DFT results

HgCu2Cs3Cl9 in #164 was studied in r2SCAN+rVV10, where its V/N equals 25.3 Å³ per atom.
RuH2Cl6 in #15 was studied in r2SCAN+rVV10, where its E_form equals -0.69 eV/atom.
Ca2TaVO6 in P-1 was studied in r2SCAN+U, where its distance to the convex hull equals 17 meV/atom, its density equals 5.77 g cm⁻³ and its formation energy with SOC equals -3.223 eV/atom.
Within r2SCAN, SnBa3O4 in #31 is found to have a density of 6.10 g cm⁻³.
Within r2SCAN, Ti8CoSb2 in C2/m is found to have an E_form of -0.30 eV/atom.
Within r2SCAN+U, Mo2ZnO4 in #1 is found to have a C11 of 205 GPa, a C12 of 123 GPa, a C13 of 132 GPa, a C22 of 221 GPa, a C23 of 140 GPa and a C33 of 229 GPa.
Within r2SCAN, Ni5Zn2Ga in I4/mmm is found to have an interband imaginary permittivity ε″ at 3 eV of 8.2 and an interband imaginary permittivity ε″ at 5 eV of 9.4.
Mg2AgIn3 in Pmm2 was studied in r2SCAN, where its E_form equals -0.07 eV/atom.